crystal, symmetry, method, CIE L*, CIE a*, b* value, C* (CIELAB color)
SnRhTi, "P63/mmc, #194", r2SCAN meta-GGA, 76, 3, 3, 4
Hf4SnPN2, P-6m2, r2SCAN meta-GGA, 79, 0.00, -1, 1
InPt6Ba2Si, "C2/m, #12", r2SCAN meta-GGA, 77, 0.00, -1, 1
BiSb2Se4, "Cmcm, #63", r2SCAN+rVV10, 80, 0.00, -1, 1
WC-type ruthenium monoboride, -, r2SCAN meta-GGA, 73, 2, 4, 4
Pd4ScLa2Sb3, "P-4m2, #115", r2SCAN meta-GGA, 72, 3, -1, 3
AlZn3Pt2Li2, "P-4m2, #115", r2SCAN meta-GGA, 93, -5, 21, 22
DyAuGe, P63mc, r2SCAN meta-GGA, 83, -4, 2, 5